[PET-MAD-S 1.6+D3(BJ) (machine-learned potential)] MgZnHg₂Te₄ (I4̄2m, no. 121): lowest optical phonon at the zone centre (negative if imaginary) = 35.32 cm⁻¹
[LDA] LaAu5 (P6/mmm): volume = 20 Å³ per atom
[PBEsol] Mg3NiAu2 (P4/mmm): density of states within about 0.2 eV of the Fermi level = 0.351 states/eV per atom
[PBEsol] Zr3Au2 (I4/mmm): volume = 20 Å³ per atom